Calculated properties

At the MACE-MPA-0 (machine-learned potential) level, cesium hexafluoroarsenate (CsAsF6) (space group R-3, No. 148) shows a volume of 19.1 Å³ per atom. According to DFT (LDA), Pb2ZrNbO6 (space group P4mm, No. 99) (external pressure of 7.5 GPa) has a density of states within about 0.2 eV of the Fermi level of 0.403 states/eV per atom.